Simulation summary

| Formula | Symmetry | System | Method | Result |
|---|---|---|---|---|
| polar orthorhombic HfO2 | Pca21, no. 29 | complex of H at an interstitial site and H at an interstitial site | HSE06 | (+2/0) charge transition level above the VBM 3.83 eV; (+2/0) charge transition level below the CBM 2.25 eV; (0/−2) charge transition level above the VBM 4.08 eV; (0/−2) charge transition level below the CBM 2.01 eV |
| LaInGeS4 | P21 | Ge vacancy, in the growth that favours it most | r2SCAN+rVV10 with HSE06 band edges | defect formation energy at mid-gap 0.35 eV |
| hexagonal Y2O2S | P-3m1, no. 164 | (01-11)-oriented surface, O termination above Y, from the bulk band edges | r²SCAN | E_vac − E_CBM 2.22 eV |
| HfGe2F8 | C2/m, no. 12 | (100)-oriented surface, Ge termination above 3 F | r2SCAN+rVV10 | filled surface-state level above E_v 0.16 eV; bulk CBM minus lowest unoccupied surface-state energy 0.35 eV; directionally averaged tensile surface stress 0.3 N/m |
| ErPtSb | F-43m, no. 216 | (311)-oriented surface, Pt termination above Sb and, on the other side, Er termination above Sb | r²SCAN | mean E_surf 1.52 J/m^2; mean tensile surface stress τ (in-plane average) 0.5 N/m |
| La5AgZn4 | P4/mmm, no. 123 | (001)-oriented surface, half a layer of Ag termination above La | r²SCAN | Ag surface-atom displacement along the outward normal, referenced to the slab center -0.04 Å |
| ordered Hf0.5Zr0.5O2 | Pc, no. 7 | complex of Y incorporated on the Zr sublattice and H at an interstitial site, atomically ordered alloy | HSE06 | E_bind (Fermi level in the middle of the gap, energy released on pairing) 0.21 eV; E_bind (Fermi level at the conduction band minimum, energy released on pairing) 0.17 eV; E_bind (neutral pair from neutral constituents, energy released on pairing) 4.88 eV |
| CsCdAsSe3 | P21/c, no. 14 | vanadium incorporated on the As sublattice, defect formation energy minimized over growth conditions | r2SCAN+rVV10 with HSE06 band edges | formation energy (charge +2, Fermi level at VBM) -0.14 eV; formation energy (charge +1, Fermi level at VBM) 0.34 eV; formation energy (charge -1, Fermi level at VBM) 3.44 eV; formation energy (charge -2, Fermi level at VBM) 5.53 eV; formation energy (charge -3, Fermi level at VBM) 7.93 eV; formation energy (charge -4, Fermi level at VBM) 10.85 eV |
| double perovskite Ca2MnWO6 | - | (001)-oriented surface, half a layer of Ca termination above O, O, O, MnW, O, O, O, 2 Ca and O | r2SCAN+U | γ_surf 1.30 J/m^2 |
| In3AlSb4 | I-42m | Mg on Al's site | HSE06 | (0/−1) charge transition level above the VBM 0.02 eV; (0/−1) charge transition level below the CBM 0.81 eV |
| ScSbTe3 | Pnma, no. 62 | H at an interstitial site, defect formation energy minimized over growth conditions | r2SCAN+rVV10 with HSE06 band edges | defect formation energy at mid-gap 1.66 eV |
| Ba2SrO3 | P-3m1, no. 164 | (10-12)-oriented surface, Ba2SrO3 termination above Ba2SrO3 | r²SCAN | O surface-atom displacement along the outward normal, referenced to the slab center -0.13 Å; Ba surface-atom displacement along the outward normal, referenced to the slab center 0.05 Å; Sr surface-atom displacement along the outward normal, referenced to the slab center -0.16 Å |